Calculated properties

We ran PW91 on Co1 Ni1 Ru1 Si6 (space group I4mm) (remark: doubtful: it includes the strain energy of another functional's geometry) and found that its ΔHf is -0.34 eV per atom.
We ran GGA-PBE on Hg2Sn2S2TeSe (space group Pmm2) and found that its ΔHf is -0.19 eV per atom.
We ran SevenNet-0+D3(BJ) (machine-learned potential) on Ca1 La2 O6 Zr1 (space group P21/c) and found that its ΔHf is -3.42 eV per atom.
We ran r²SCAN on HfTa3C4 (space group Pmmm) (remark: doubtful: it includes the strain energy of another functional's geometry) and found that its ΔHf is -0.86 eV per atom.
When Pb2FeNbO6 (space group P4/mmm) is calculated with r²SCAN, the ΔHf is -1.97 eV per atom.
We ran GGA-PBE on C1 Mn6 W6 (space group Fd-3m) and found that its ΔHf is -0.07 eV per atom.
When N8 Sn1 Zr5 (space group R-3m) is calculated with GGA-PBE, the ΔHf is -1.19 eV per atom.
When a freestanding sheet of Ga2 In1 Sb3 Te9 is calculated with LDA, the ΔHf is -0.10 eV per atom.
When CoNiCu (space group P3m1) is calculated with r²SCAN (remark: doubtful: it includes the strain energy of another functional's geometry), the ΔHf is 0.06 eV per atom.
We ran WC on antiperovskite Ti3AlN and found that its ΔHf is -1.05 eV per atom.
We ran GGA-PBEsol on ordered Si0.75Ge0.25O2 (space group Cm) and found that its ΔHf is -2.48 eV per atom.
When Ge1 Se1 Sn1 Te1 (space group P4mm) is calculated with GGA-PBE, the ΔHf is -0.25 eV per atom.
We ran GGA-PBE on wurtzite ZnS (space group P63mc) (started as wurtzite) (remark: doubtful: it includes the strain energy of another functional's geometry) and found that its ΔHf is -0.79 eV per atom. In experiments on ZnS (phase not stated), the formation enthalpy is -205.98 kJ/mol (298.15 K).
We ran MACE-MPA-0 (machine-learned potential) on Mg1 S3 Sn1 (space group P1) and found that its ΔHf is -0.67 eV per atom.
We ran PET-MAD-S 1.6 (machine-learned potential) on Ti2ZrC3 (space group P-3m1) and found that its ΔHf is -1.00 eV per atom.
We ran GGA-PBE on Co1 H11 Na1 Zr2 (space group C2/m) and found that its ΔHf is -0.10 eV per atom.
We ran GGA-PBEsol on Al1 In2 O6 Sc1 (space group P-6m2) (remark: doubtful: it includes the strain energy of another functional's geometry) and found that its ΔHf is -2.42 eV per atom.
When Cr1 Hf2 N3 (space group C2/c) is calculated with MACE-MPA-0 (machine-learned potential), the ΔHf is -1.33 eV per atom.
When ordered InTe0.5S0.5 (space group R-3m) is calculated with LAK (remark: doubtful: it includes the strain energy of another functional's geometry), the ΔHf is -0.41 eV per atom.
We ran GGA-PBE on C1 Nb1 Si1 Ti1 (space group P4/mmm) and found that its ΔHf is -0.17 eV per atom.
When CuS (space group Fm-3m) is calculated with PET-OMat-S (machine-learned potential), the ΔHf is -0.08 eV per atom. Measurements on CuS (hexagonal, P63/mmc) find a formation enthalpy of -53 kJ/mol, or -0.275 eV/atom.
We ran GGA-PBEsol on Hf1 S8 Sn1 W2 (space group C2/m) and found that its ΔHf is -0.77 eV per atom.
When CuCoOSe (space group R3m) is calculated with vdW-DF-C09, the ΔHf is -0.35 eV per atom.
When Ag1 O6 Sc1 V2 (space group I-42m) is calculated with GGA-PBE (remark: doubtful: it includes the strain energy of another functional's geometry), the ΔHf is -2.23 eV per atom.